First-principles data

h-boron nitride (P6₃/mmc), complex formed by a C substitutional on N and a B-on-N antisite, at the measured lattice, charge 0, spin 1/2, about C1 symmetry, nucleus: B with 2 N at 1.42 Å and 1 B at 1.60 Å, 1.6 Å from the atom with the most spin / HSE06 hybrid DFT (remark: in a test radical the isotropic part was over 25% off the all-electron value) / ¹¹B Fermi contact term A_iso: 4.90 MHz / b(¹¹B) (A∥ = a + 2b): 5.87 MHz